First-principles data

When the TlAlF4(001)/TaON(100) heterojunction is calculated with r²SCAN+rVV10 with HSE06 band edges, the valence offset (film less substrate) is 0.250 eV and the conduction offset (film less substrate) is 2.44 eV.

When the SrCl2(110)/BaSnO3(100) heterojunction, lattice match 3 is calculated with r²SCAN+rVV10 with HSE06 band edges, the valence offset (film less substrate) is -0.000773 eV and the conduction offset (film less substrate) is 4.06 eV.

We ran r²SCAN+rVV10 with HSE06 band edges on R-3m BaTiF6(11-20) on R-3m GeSb2Te4(0001) and found that its valence offset (film less substrate) is -5.92 eV and its conduction offset (film less substrate) is 0.486 eV.

We ran r²SCAN+rVV10 with HSE06 band edges on Pbca ZnSb(010) on I4/mmm Ba2ZnN2(001) and found that its valence offset (film less substrate) is -0.245 eV and its conduction offset (film less substrate) is -0.764 eV.

When the CrGeTe3(0001)/CaZn2P2(0001) heterojunction is calculated with r²SCAN+rVV10 with HSE06 band edges, the valence offset (film less substrate) is -0.351 eV and the conduction offset (film less substrate) is -1.19 eV.

When Pnma SnS(100) on Fd-3m Ge(110), fit 2 is calculated with r²SCAN+rVV10 with HSE06 band edges, the valence offset (film less substrate) is -0.641 eV and the conduction offset (film less substrate) is -0.0832 eV.

We ran r²SCAN+rVV10 with HSE06 band edges on the NaCl(100)/tetragonal BaTiO3(100) heterojunction and found that its valence offset (film less substrate) is -0.190 eV and its conduction offset (film less substrate) is 3.21 eV.

When the Si3Ge(210) [diamond structure (310)]/TcP3(100) heterojunction is calculated with r²SCAN+rVV10 with HSE06 band edges, the valence offset (film less substrate) is 0.273 eV and the conduction offset (film less substrate) is 0.148 eV.